Zn2SeTe (P3m1), (11-20) slab, film 6.1 angstroms in thickness by HSE06@PBE → ionization potential 6.13 eV
In2PAs (P-4m2), neutral As-site vacancy (V(As)), 32 atoms per supercell by LDA → calculated gap between filled and empty levels 0.000 eV